First-principles data

AgNb2Te4 [C2/m] was studied in PBEsol, where its density equals 7.86 g/cm³, its energy above competing phases equals 44 meV/atom and its states at Fermi level equals 0.53 per eV per atom. orthorhombic Hg2InBr [Cmcm] was studied in r2SCAN+rVV10, where its density equals 8.75 g/cm³, its cohesive energy equals 1.75 eV/atom and its states at Fermi level equals 0.11 per eV per atom. tetragonal ordered MgTe0.8S0.2 [I-4] was studied in HSE06, where its theoretical band gap equals 3.3 eV. Within r2SCAN, orthorhombic Mn6Co5Al [Cmmm] is found to have a volume of 12 Å³ per atom.